First-principles data

SG4 gives Cr2WNb [P4/mmm, no. 123] a density of states within about 0.4 eV of the Fermi level of 0.647 states/eV per atom.
optB86b-vdW predicts that Hf substituting for Ta in Ta2AlC MAX phase [P63/mmc] (1 in 16) has a density of states within about 0.4 eV of the Fermi level of 0.311 states/eV per atom.